hybrid DFT (HSE06) gives Ni incorporated on the Zn sublattice (Ni_Zn) in zinc-blende ZnS (F-43m) a nearest-neighbor Ni-S distance (charge state 0) of 2.30 Å, a displacement of Ni from the lattice site in charge state 0 of 0.11 Å, a nearest-neighbor Ni-S distance (charge state -1) of 2.29 Å and a displacement of Ni from the lattice site in charge state -1 of 0.05 Å.